{"formula": "α-cristobalite SiO2(101) with 4.9 single silanols per nm²", "case": "band of the Hf-N stretch of N bonded to two C and Hf (mixed with the rock of CH3 bonded to N; symmetric N-C stretch of CH3 bonded to N; the higher in wavenumber of 2 such; one mode per cell) at the reacting site before the step O-Hf(C5H5)(NMe2)2* → O-HfH(C5H5)(NMe2)* + MeN=CH2 (earlier: HfCp(NMe2)3 binds at O-H and loses NMe2 as HNMe2), 1.6 nm² cell", "xc": "rev-vdW-DF2", "remark": "such values missed their lab check in r2SCAN+rVV10", "harmonic frequency [cm-1]": 532}
{"formula": "the reaction HCOOH* → HCO* + OH* on Ir(111) precovered with 1.2 (EtCp) per nm²", "case": "1.61 nm² cell", "xc": "optB88-vdW//rev-vdW-DF2", "remark": "the same calculation in rev-vdW-DF2 missed its lab check on clean surfaces' barriers", "activation energy (Ea) relative to the adsorbed reactant state [eV]": 0.28, "reverse activation barrier from the separately adsorbed products [eV]": 0.26}
{"formula": "MgO", "sg": "Fm-3m", "case": "Rh on Mg's site, net spin 1 μB at charge +2 and 0 μB at charge +1", "xc": "HISS", "remark": "this method missed its lab check", "(2+/+) thermodynamic transition level above the valence band edge [eV]": 1.03, "(2+/+) thermodynamic transition level below the conduction band edge [eV]": 6.78}
{"formula": "Zn(C2H5)2Cl adsorbed on W(110)", "xc": "optB88-vdW//rev-vdW-DF2", "remark": "the same calculation in rev-vdW-DF2 missed its lab check; a bond is so stretched that an adsorbate may be little more than its pieces; some starts fell apart, so it may be short-lived", "formation energy relative to Zn(s), CH₄(g), HCl(g) and H₂(g) [eV]": 1.48}